ScNi2Ga [Fm-3m] / HSE (remark: doubtful: it includes the strain energy of another functional's geometry) / formation energy from the elements -0.61 eV per atom
Pt5Cu6Zn [Immm] / GGA-PBEsol / formation energy from the elements -0.18 eV per atom
BaSnS3 [C2/m] / GGA-PBEsol / formation energy from the elements -1.12 eV per atom
CoCuSn2 [P-3m1] / PET-OMat-S (machine-learned potential) / formation energy from the elements -0.03 eV per atom